Crystal	Space group	Case	Method	Net spin on the atom (in its Voronoi cell) [electrons]
monoclinic hafnium oxide	No. 14	Nb$_{Hf}$–Lu$_{Hf}$, charge -1, spin 1/2, about C1 symmetry, nucleus: Hf with 7 O at 2.04 to 2.24 Å, 3.41 Å from the atom with the most spin	PBEsol on HSE06 geometries	0.010